compound  symmetry  system  method  remark  surface energy [J/m²]
tetragonal Ni4SnBi  I4/mmm, No. 139  (001) face, nonmagnetic calculation  r2SCAN  -  0.10
monoclinic CsCu(OH)2  P21/c, No. 14  (111) face  r²SCAN+rVV10  -  0.28
Pt2AuGa  P2/m  (100) surface  r2SCAN  -  1.13
cubic Y3InN  Pm-3m, No. 221  (310) face  PBE  -  1.35
hexagonal tantalum monoarsenide  P-6m2, No. 187  (10-10) face  r²SCAN+rVV10  -  2.67
cubic Ra3BiN  Pm-3m, No. 221  (211) face  r²SCAN+rVV10  -  0.54
cubic stannic sulfide  Fd-3m, No. 227  (100) face  r²SCAN+rVV10  -  0.52
cubic TiFeOsSi  F-43m, No. 216  (111) face, nonmagnetic calculation  r2SCAN  may be polar  3.24
vacancy-ordered double perovskite cesium hexachlorostannate(IV)  -  (331) face  r²SCAN+rVV10  -  0.20
KLa5H5S4  R3m  (0001) surface  r2SCAN  -  0.57
tetragonal SrLu4Rh5  P4/mmm, No. 123  (001) face  PBE  -  0.69
orthorhombic RhCuGa2  Cmme, No. 67  (111) face  r2SCAN  -  1.32
IrB2  C2/m  (10-1) surface  r²SCAN+rVV10  -  1.40
B2 ScPt  -  (211) face  r²SCAN+rVV10  -  1.66
GeS2  P42/nmc  (001) surface  r²SCAN+rVV10  -  0.15
ScMo3  Pm-3n  (211) surface  r2SCAN  -  2.28
LuAc2Mg  Fm-3m  (331) surface  r2SCAN  -  0.84
orthorhombic AcGaSi  Cmcm, No. 63  (101) face  r2SCAN  -  0.80
tetragonal B4AsP3  I-42m, No. 121  (211) face  r2SCAN  -  1.97
AcN  P63mc  (11-20) surface  r²SCAN+rVV10  -  0.88
CoAl3O6  P2  (10-1) surface, no spin  r2SCAN  may be polar  2.61
cubic Li2AuSn  F-43m, No. 216  (111) face  PBE  -  0.56
tetragonal SrRu2Si2  I4/mmm, No. 139  (001) face  PBE  -  1.01
YI3  R-3  (10-17) surface  r²SCAN+D4  -  0.16
orthorhombic LaIrSi2  Cmcm, No. 63  (061) face  r2SCAN  -  1.46
hexagonal Th2Ir  P6/mmm, No. 191  (10-10) face  r²SCAN+rVV10  -  1.06
cubic thallium monosulfide  Fm-3m, No. 225  (111) face, another cut of the same face  PBE  -  0.15
CsPdTe  P21/c  (100) surface  r²SCAN+rVV10  -  0.25
trigonal ScCu2TlP2  P-3m1, No. 164  (0001) face, another cut of the same face  r2SCAN  -  0.32
orthorhombic Ba2Pd2Al  Fdd2, No. 43  (111) face  r2SCAN  -  0.59
hexagonal SrCu  P63/mmc, No. 194  (0001) face  PBE  -  0.27
half-Heusler LiMgP  F-43m, No. 216  (331) face  r²SCAN+rVV10  -  0.92